Simulation summary

According to RPBE, a (110) slab of white tin (tin) (12.4-Å-thick slab) has a density of states within about 0.2 eV of the Fermi level of 0.568 states/eV per atom. At the DFT (PBEsol) level, the (11-20) surface of hcp Y (space group P63/mmc) (3.6 Å film) shows a density of states within about 0.2 eV of the Fermi level of 3.298 states/eV per atom.